DFT results

When the (20-3) surface of SrMg15Te8S8 [C2] is calculated with r2SCAN, the γ_surf is 0.47 J/m2.
We ran r2SCAN+rVV10 on the (011) surface of FeIn3Al8Sb12 [P1] and found that its γ_surf is 0.81 J/m2.